Formula, Symmetry, Method, Remark, "E_mix (ref. HfPd2Sn and HfNi2Sn, both Fm-3m) [meV/atom]"
Hf4NiPd7Sn4, P-43m, HISS, doubtful: the cell and its end members may not have kept one structure, 9.781
HfNiPdSn, F-43m, AM05, doubtful: it includes the strain energy of another functional's geometry, 39.04